Computed values

| crystal | space group | theory | permittivity at 633 nm (ε1) | permittivity at 633 nm (ε2) |
|---|---|---|---|---|
| Fr2TlCuBr6 | Fm-3m | r²SCAN+rVV10 | 0.05 | 0.91 |
| ZrPd3Au3 | P63/m | r²SCAN | -2.4 | 24 |
| Tb5Au2Sb | I4/mcm | r²SCAN | -3.1 | 13 |
| B20 manganese monosilicide | - | r²SCAN | 9.8 | 17 |